compound	space group	system	functional	remark	formation enthalpy [eV]
Ce2LaO3	P-3m1	V_Ce^×, 24-atom cell, μi = μi(pure element)	r²SCAN+D3(BJ)-ATM	doubtful: it includes the strain energy of another functional's geometry	1.88